DFT results

At the PBEsol level, a neutral Mg-on-Zn antisite defect (Mg_Zn) (site 2 of 2) in Mg3 Mn1 O6 Zn2 (P3m1, trigonal) (relative to the pure elements, supercell of 36 atoms) (remark: not the ground state) shows an E_f of -2.39 eV. According to r2SCAN+rVV10, F on the B site (F_B) (site 2 of 2) in B6 Cr2 Th1 (Immm, orthorhombic) (16.7% F substitution) has a DOS within ~0.4 eV of EF of 0.341 states/eV per atom, a spin polarization P close to the Fermi level of 5.37 % and a total magnetic moment per cell of 2.251 μB.